First-principles data

intermetallic Co$_4$ZnAl$_5$ in P4/mmm was studied in DFT (r2SCAN), where its d ln μ/d ln V of the magnetic moment μ equals 2.21 and its bulk modulus (K) equals 152 GPa.